Calculated properties

r2SCAN meta-GGA predicts that an interstitial Ta impurity in hydrogenated silicon nitride dielectric (amorphous SiN:H, [H] = 20 at.%) (in the 0 charge state, mean over the most stable site of each cell) (remark: this method missed its lab check; the glass is a bond-switching model) has a distance from Ta to its nearest atom of 1.78 Å.